DFT results

1. Ge2N2O [Cm, No. 8], substitutional Li impurity at the Ge site (LiGe), site fraction 1/12: r2SCAN+D3(BJ)-ATM (remark: doubtful: it includes the strain energy of another functional's geometry) substitution energy 5.2 eV
2. Ba2MgAu6Si [R-3m, No. 166], substitutional In impurity at the Au site (InAu), site fraction 1/18: DFT-PBEsol substitution energy 0.5 eV